Calculated properties

- Σ99 (771)[1-10] symmetric tilt grain boundary in fcc Cu, pulled along its normal at 0 K with the lateral lattice held, 66-site bicrystal 2.5 Å across at its narrowest with boundaries 12 Å apart, 450 eV cutoff, strain counted from the clean bicrystal's length, tension positive: RPBE (remark: a lower structure of the boundary exists; a rearranged structure's, as it has already given way in part) σ_nn(ε = 9%) 6.6 GPa, σ_nn(ε = 12%) 9.8 GPa, σ_nn(ε = 15%) 12.7 GPa, σ_nn(ε = 18%) 14.9 GPa, σ_nn(ε = 19.5%) 15.7 GPa, σ_nn(ε = 20.25%) 16.0 GPa